Computed values

r2SCAN run on Fe-Ga compound FeGa5 (I4/mcm, tetragonal), (101) surface, outermost layer Ga, subsurface Fe finished: work function = 4.11 eV
r2SCAN run on BaIrO3 (barium iridate) (C2/c, monoclinic), (110) surface, outermost layer half a plane of Ba2Ir2, subsurface O finished: work function = 3.54 eV
r2SCAN run on Pd5Ga3 (Pbam), (010) surface, ending in half a plane of PdGa over Pd finished: work function = 4.58 eV
r2SCAN run on Mn7Pd9 (I4/mmm), (110) surface, ending in Mn3Pd over 4 Pd finished: work function = 3.78 eV
r2SCAN run on Nb-Bi compound Nb5Bi (Cmmm, orthorhombic), (010) surface, outermost layer Nb, subsurface Nb and Nb finished: work function = 4.44 eV
r2SCAN run on WAl12 (Im-3), (110) surface, ending in 2 Al over 2 Al and Al finished: work function = 4.04 eV
r2SCAN run on MgCr6P4 (P-6m2), (0001) surface, ending in Cr3P3 over MgCr3P finished: work function = 4.62 eV
r2SCAN run on L12 Ni3Cu, (100) surface, outermost layer NiCu, subsurface 2 Ni finished: work function = 4.84 eV
r2SCAN run on ScCu4Sn (F-43m), (110) surface, ending in 2 Cu over ScCu2Sn finished: work function = 4.06 eV
r2SCAN run on Co3C (Pnma), (031) surface, ending in C over 2 Co finished: work function = 5.06 eV
r2SCAN run on strontium magnesium zinc germanide (SrMgZnGe2) (I-4m2, tetragonal), (101) surface, outermost layer Mg, subsurface Ge finished: work function = 3.67 eV
r2SCAN run on strontium zirconium phosphide (SrZrP2) (R-3m, rhombohedral), (10-11) surface, outermost layer Sr, subsurface P finished: work function = 2.08 eV
r2SCAN run on lanthanum aluminum germanide (LaAl2Ge2) (P-3m1, trigonal), (10-10) surface, outermost layer half a plane of La, subsurface AlGe finished: work function = 2.80 eV
r2SCAN run on Zr-Ti-Ga compound Zr3Ti2Ga3 (P6_3/mcm, hexagonal), (0001) surface, outermost layer Zr3Ga3, subsurface 2 Ti finished: work function = 3.94 eV
r2SCAN run on zirconium manganese germanide (ZrMn6Ge6) (P6/mmm, hexagonal), (0001) surface, outermost layer half a plane of Ge, subsurface Ge finished: work function = 5.06 eV
r2SCAN run on Y3Mg2RhIr2In (Amm2, orthorhombic), (011) surface, outermost layer Ir, subsurface Y finished: work function = 3.63 eV
r2SCAN run on Zr-In compound ZrIn3 (I4/mmm, tetragonal), (001) surface, outermost layer 2 In, subsurface ZrIn finished: work function = 4.35 eV
r2SCAN run on barium silver silicide (Ba2AgSi3) (Fddd, orthorhombic), (011) surface, outermost layer Ag, subsurface Si finished: work function = 2.73 eV
r2SCAN run on manganese rhodium arsenide (MnRhAs) (P-62m, hexagonal), (0001) surface, outermost layer Rh3As2, subsurface Mn3As finished: work function = 5.01 eV
r2SCAN run on Y-Pd-Ag-Ga compound Y4PdAg2Ga (R-3m, rhombohedral), (0001) surface, outermost layer Ag, subsurface Y finished: work function = 3.52 eV
r2SCAN run on cerium rhenium carbide (Ce12Re5C15) (P-62m, hexagonal), (0001) surface, outermost layer Ce6Re3C9, subsurface Ce6Re2C6 finished: work function = 2.98 eV
r2SCAN run on uranium copper silicide (UCu2Si2) (I4/mmm, tetragonal), (001) surface, outermost layer Si, subsurface U finished: work function = 4.66 eV
r2SCAN run on titanium copper silicide (TiCuSi) (Pnma, orthorhombic), (210) surface, outermost layer Si, subsurface Ti finished: work function = 4.58 eV
r2SCAN run on Ag3Sn (Fm-3m), (111) surface, ending in Ag over Ag and Ag finished: work function = 4.12 eV